DFT results

MgHfIr₂ in P4/mmm, tetragonal by PET-MAD-S 1.6 (machine-learned potential) → formation enthalpy -0.9 eV/atom
CaCoAsO₄F in C2/c, monoclinic by mTASK → maximum atom-resolved spin moment 2.818 Bohr magnetons
Ta₄AlB₁₀ in P6/mmm, hexagonal by PET-MAD-S 1.6 (machine-learned potential) → incompressibility 225 GPa
KTlHgSnTe₄ in I222, orthorhombic by PBEsol → formation enthalpy -0.4 eV/atom
NH₄At in P4̄3m, cubic, (1 1 0) facet, thickness t = 6.2 Å by HISS → computed electronic band gap 3.7 eV
SiO₂ in C2/m, monoclinic, substitutional silver on the silicon site (site 2 of 3), substituted fraction x = 1/12 by DSH (remark: doubtful) → computed width of the largest electronic gap close to E_F 5.538 eV; vs measured: undoped SiO2 (amorphous, fused silica): band gap 8.9 eV
Al₃As₂Sb in P6₃mc, hexagonal, (101̄0) facet, thickness t = 7.1 Å by HLE16 → E_vac − E_CBM 4.4 eV
AgCuAl₃ in I4mm, tetragonal, neutral copper monovacancy, 45-atom cell, μ_i = μ_i(pure element) by HSE06 (remark: doubtful: it includes the strain energy of another functional's geometry) → defect formation energy 0.7 eV
La₆GeBi₂Te₃ in C2/m, monoclinic by LDA → density of states N(E) averaged over approximately E_F ± 0.4 eV 0.353 states/eV per atom
Fr₂TaCl₆ in Fm3̄m, cubic, substitutional bromine on the chlorine site, substituted fraction x = 1/24 by OFR2 → density of states N(E) averaged over approximately E_F ± 0.4 eV 0.844 states/eV per atom
TaWMoSe6 in Cm, sheet, 1 layer by r²SCAN-L → work function 5.3 eV
Pt₂Au₁₃ in P1̄, triclinic, neutral interstitial platinum, Pt-rich environment, 30 atoms per supercell by PBEsol → defect formation energy 4.3 eV
Ru₂Co₂NiAl₅ in Amm2, orthorhombic, (0 1 0) facet, thickness t = 6.1 Å by HSE06 (remark: doubtful) → work function 4.7 eV
ScZr₂Zn₆ in P6/mmm, hexagonal, (101̄0) facet, thickness t = 6.4 Å by r²SCAN+rVV10 → surface energy γ 2.0 J/m²
NbGe, (001)-oriented film, ca. 10 Å thick, outermost niobium exchanged for titanium by HSE12s → density of states N(E) averaged over approximately E_F ± 0.2 eV 0.419 states/eV per atom
PtPdTe₂Se₂ in Pc, monoclinic by r²SCAN → shortest nearest-neighbor distance 2.575 angstrom
CoPdSb₂ in P3̄m1, trigonal, (101̄0) facet, thickness t = 10.3 Å by r²SCAN → average nearest-neighbor distance ⟨d_NN⟩ 2.545 angstrom, film thickness t from the outermost nuclear positions 8.918 angstrom, shortest nearest-neighbor distance 2.471 angstrom
MgRuRhSi in F-43m, (110) surface, 12.6 Å film by r²SCAN+SOC → computed electronic band gap 0.0 eV
TiPd₂Zn₃ in P4mm, tetragonal, (1 1 0) facet, thickness t = 4.5 Å by PBEsol → net magnetization 0.0 Bohr magnetons per atom
YCo₂In in Pmma, orthorhombic, (0 0 1) facet, thickness t = 14.1 Å by PBEsol → work function 4.0 eV
SrTe3 in P-421m by HSE06 → median photon energy of the optical transitions 3.493 eV
Ni3PdPt4Bi8 in P-3m1 by PBEsol → V/N 21 Å^3/atom
InGaS3 in P61, Ru substituting for In, 1 in 6 by optB88-vdW (remark: doubtful: it includes the strain energy of another functional's geometry) → energy of substitution 1.9 eV
ordered Ga₀.₂Al₀.₈P₀.₄As₀.₆ in I4̄m2, tetragonal by HISS → computed electronic band gap 2.5 eV